First-principles data

Within optB88-vdW//rev-vdW-DF2, the reaction Si(CH3)(N(C(CH3)(NCH(CH3)2))(CH(CH3)2))* → SiN(C(CH3)(NCH(CH3)2))(CH(CH3)2)* + CH3* on Co(0001) (remark: not checked against measurements) is found to have a reaction energy (each species adsorbed separately) of 0.30 eV.

Rh(EtCp)(chd) adsorbed on Rh(211) precovered with 7.9 O per nm² (1.78 nm² cell, chd: 1,3-cyclohexadiene) was studied in rev-vdW-DF2 (remark: this method missed its lab check on clean surfaces; the layer rearranges into a higher form than its reference, and a lower one may exist; an adsorbate's ring lies on the surface, and has nearly left its metal), where its adsorption energy (negative if bound) equals -1.32 eV and its change in adsorption energy from the clean surface (positive if weaker) equals 2.31 eV.

Within r2SCAN+rVV10, the band of the Si-O stretch of OH bonded to Si (mixed with the motion of the slab's own bonds; 2 modes per cell) at the reacting site before the step O-H* + HfCl4 → O-HfCl3* + HCl on (101)-oriented α-cristobalite SiO2 with 2.4 O–TMS and 2.4 OH surface groups per 100 Å² (slab model with a cell area of 1.6 nm²) (remark: one of several forms of this termination) is found to have a mean length of the stretching bonds of 1.623 Å, a Cartesian force constant between the bond's two atoms (along the bond) of 27.6 eV/Å² and a share of the named motion in the band of 77 %.

Within PBEsol, boron in an interstitial position (B(i)) in α-Ge (defect charge of -1) (remark: rough, as its electronic state depends on the k-points; the host's gap nearly or wholly closes in this functional; sensitive to a small gap between the defect's levels) is found to have a stretching force constant between B and Ge (the nearest Ge) of 8.8 eV/Å², a stretching force constant between B and Ge (the 2nd nearest Ge) of 7.6 eV/Å² and a stretching force constant between B and Ge (the 3rd to 4th nearest Ge) of 4.9 eV/Å².

the reaction ZrCp2Cl* → ZrCp2* + Cl* on Si-terminated ZrSi2(021) (axes c < a < b) was studied in harmonic transition-state theory on rev-vdW-DF2 (remark: this method missed its lab check on barriers), where its log10 of the forward rate constant in s⁻¹ (200 °C) equals 5.2, its log10 of the forward rate constant in s⁻¹ (300 °C) equals 6.5, its log10 of the forward rate constant in s⁻¹ (400 °C) equals 7.5 and its log10 of the backward rate constant in s⁻¹ (300 °C, per site at unit coverages) equals 2.9.

Within r2SCAN+rVV10//rev-vdW-DF2, AlH2(EtCp) adsorbed on Al-terminated Ni2Al3(10-11) (remark: the same calculation in rev-vdW-DF2 missed its lab check on binding energies; an adsorbate's ring lies on the surface, and has nearly left its metal) is found to have a harmonic free energy of adsorption at 10 Pa (200 °C) of -1.17 eV, a harmonic free energy of adsorption at 10 Pa (300 °C) of -0.83 eV and a harmonic free energy of adsorption at 10 Pa (400 °C) of -0.49 eV.

An O atom (neighbours In at 2.09 Å (which has 6 O), In at 2.13 Å (6 O), In at 2.28 Å (6 O), Zn at 2.32 Å (4 O)) in amorphous In-Ga-Zn oxide (In:Ga:Zn = 2:1:3) (defect-free, quenched sample 6, 1 eV broadening, energy scale calibrated to ZnO's measured peak) was studied in r2SCAN with half a core hole (remark: not checked against measurements; a learned potential made the glass), where its peak cross-section of the O K-edge absorption (1st of 2 peaks) equals 1.08 Mb and its peak cross-section of the O K-edge absorption (2nd of 2 peaks) equals 0.94 Mb.

Within r2SCAN-D4/SMD//B3LYP-D4, the aqueous cleavage of the Mo-O bond of MoO2(OH)-OMoO2OH (a cluster model of MoO3) by acetic acid (3 further explicit waters, etchant at 1 mol/L, a path on which the metal first binds the new group) (remark: this method missed its lab check; includes the metal's uptake of water; the metal may hold too few waters; forms with a further bridge, which can be much lower, were left out) is found to have a Gibbs energy of the third intermediate relative to the separated reactants (with the bond whole and a new group other than water on the metal, 25 °C) of 13.4 kJ/mol and a Gibbs energy of the product complex relative to the separated reactants (25 °C) of 7.9 kJ/mol.

one additional F atom incorporated in an amorphous WSi2 matrix (zero-point energy omitted, average of the model structures) was studied in RPBE on rescaled r2SCAN geometries (remark: not checked against measurements; a cell of the glass isn't fully settled; a most stable site has a host atom moved to another place, and a lower one may have been missed; a learned potential made the glass), where its solution energy at the most stable site (per atom, from F2 gas) equals -2.29 eV.

An O atom (bonded to 1 In and 2 Ga; to 1 In and 3 Ga without the defect; 3.58 Å from the defect) at interstitial H (charge +1; as a hydroxyl; nearest metals Ga at 2.3 Å, Ga at 2.5 Å, In at 2.7 Å, In at 2.8 Å and Ga at 3.3 Å) in In-Ga-O in the amorphous phase (In:Ga at. ratio 1:1) was studied in r2SCAN (remark: such values missed their lab check; a learned potential made the glass; includes a lasting rearrangement of the glass), where its quadrupole coupling C_Q of ¹⁷O equals 5.10 MHz and its field-gradient asymmetry η equals 0.23.

An O atom (neighbours Zn at 1.92 Å (which has 3 O), Zn at 1.98 Å (4 O), Zn at 1.99 Å (4 O), Zn at 2.04 Å (4 O)) in Ga-Zn-O in the amorphous phase (Ga:Zn at. ratio 1:2) (defect-free, melt-quenched sample 7, broadened by 1 eV, energy scale aligned to the experimental peak of ZnO) was studied in r2SCAN with a full core hole (remark: such values missed their lab check; a learned potential made the glass), where its onset of the O K-edge absorption (where the cross-section reaches 0.25 Mb) equals 532.33 eV, its centroid of the O K-edge absorption (over 528 to 548 eV) equals 538.87 eV, its peak energy of the O K-edge absorption (1st of 3 peaks) equals 534.5 eV, its peak energy of the O K-edge absorption (2nd of 3 peaks) equals 538.5 eV and its peak energy of the O K-edge absorption (3rd of 3 peaks) equals 542.2 eV.

the PH(NiPr2) + H⁺ dissociation channel of isolated PH2(NiPr2)⁺ was studied in ωB97M-V//ωB97X-D3(BJ) (remark: not checked against measurements; the ion is at best metastable), where its dissociation energy at 0 K equals 9.08 eV.